{"compound": "oxygen vacancy near the Al2O3/GaN(0001) interface", "system": "interface 1, GaN (0001) (Ga face)/amorphous Al2O3, d = 2.7 Å into the Al2O3, site bonded to 3 Al atoms", "method": "HSE06", "remark": "one site in one model; one charge is only metastable; includes a wider rearrangement of the stack; the carrier is trapped on other atoms nearby; not converged with the cell's size; a lower structure may be missing; this method missed its lab check; includes rebonding", "Franck–Condon (vertical) charge transition level, +1 → +2, above the GaN valence band edge [eV]": 1.51, "E_relax after vertical transition (+1 → +2) [eV]": 2.50, "mass-weighted atomic displacement on charge capture or emission, ΔQ (+2/+1) [amu^½ Å]": 10.0}
{"compound": "nitrogen vacancy near the SiO2/GaN(1-100) interface", "system": "d = 6.2 Å from interface 2 into GaN, NN: 4 Ga", "method": "HSE06", "remark": "one site in one model; this method missed its lab check", "Franck–Condon (vertical) charge transition level, +1 → 0, above the GaN valence band edge [eV]": 3.71, "E_relax after vertical transition (+1 → 0) [eV]": 0.69, "Franck–Condon (vertical) charge transition level, 0 → +1, above the GaN valence band edge [eV]": 2.21, "E_relax after vertical transition (0 → +1) [eV]": 0.81, "mass-weighted atomic displacement on charge capture or emission, ΔQ (+1/0) [amu^½ Å]": 3.5}